First-principles data

With r2SCAN shifted to the HSE06 gap, we obtain for Na₂NpPuN₄ (space group P2/m, monoclinic) a long-wavelength refractive index of 2.98, an electronic contribution to the dielectric constant of 8.86, a refractive index at 589 nm of 3.21, a zero-frequency electronic birefringence Δn(0) of 1.187, a birefringence Δn at 589 nm of 1.062 and an energy at which direct absorption first reaches 1 per micrometre of 1.40 eV.
Calculations on ZnAs (space group Cm) with r²SCAN (remark: metallic, and in good metals electrons carry most of the heat) yield a bulk modulus divided by modulus of rigidity of 2.20, a longitudinal sound velocity of 4.26 km/s, a S-wave velocity VS of 2.27 km/s, an average sound velocity of 2.53 km/s, a Debye temperature (ΘD) of 275 K and a minimum phonon thermal conductivity of 0.65 W/mK.
Calculations on LaOSe (space group Cmce) with r²SCAN yield an average Bader charge of La of 2.05 e, an average Bader charge of O of -1.37 e and an average Bader charge of Se of -0.68 e.
With r2SCAN+U, we obtain for Li₃CrCl₆ (space group R-3, rhombohedral) a spin splitting between the valence band edges of 0.14 eV and a CBM offset between the two spin channels of 1.31 eV.
Calculations on PbCrAsO₆ (space group P312, trigonal) with r2SCAN+U yield a conduction-band density-of-states effective mass of 9.9 m_0, a 300 K effective density of conduction-band states NC of 7.9e+20 cm^-3, an energy offset of the next same-spin conduction band of 0.00 eV, a valence-band hole effective mass of 0.71 m_0, a hole density-of-states effective mass of 0.73 m_0 and an effective DOS Nv (T = 300 K) of 1.6e+19 cm^-3.
With r²SCAN, we obtain for CaCu₂Al₂ (space group I4/mmm, tetragonal) a Vzz at the Ca nucleus of -0.36 ×10²¹ V/m², a Ca quadrupolar asymmetry parameter ηQ of 0.00, an unsigned quadrupole coupling constant (QCC) of Ca of 0.357 MHz, a highest Ca NQR frequency of 0.077 MHz, a Vzz at the Cu nucleus of 1.16 ×10²¹ V/m² and a Cu quadrupolar asymmetry parameter ηQ of 0.00.
Calculations on Li₂MnSiO₄(CO₃) (space group P2₁/m, monoclinic) with r2SCAN+U yield a net spin moment of 0.0 μB per atom.
With r²SCAN, we obtain for Y₂RhIr₄Ge₃ (space group P-4m2, tetragonal) an optical absorption per unit volume of a small spherical particle in water between 400 and 700 nm of 15 μm²/μm³ and an optical absorption per unit volume of a small spherical particle in water between 700 and 1350 nm of 4.6 μm²/μm³.